DFT-r2SCAN run on Ta solute atom in the [001]-tilt Σ5 (210) symmetric grain boundary of bcc Mo, optimal segregation site, A = 0.89 nm² per solute atom finished: shortest Ta-Mo distance from the solute = 2.75 Å, Bader charge of the Ta solute = 0.68 e, Voronoi volume of the Ta solute = 18.4 Å³